| crystal | space group | theory | largest single-site spin moment (m_max) [Bohr magnetons] |
|---|---|---|---|
| ZnMnSr₂O₂SeS | #156 | PBEsol | 4.198 |